DFT results

SnSi2Ge3 [I-4m2, no. 119]; r²SCAN; hole mass (harmonic mean over directions) 0.078 m_e
lithiophilite (lithium manganese phosphate), +2.4% (001) biaxial strain, out-of-plane dimension fixed; GGA-PBE; hole mass (harmonic mean over directions) 3.146 m_e; largest spin moment on one atom 4.538 μB; energy relative to the unstrained cell 6.986 meV/atom; mean in-plane stress, positive in tension 4.526 GPa; vs lab value: unstrained LiMnPO4 (olivine, Pnma): ordered moment 5.2 μB (for Mn, neutron diffraction)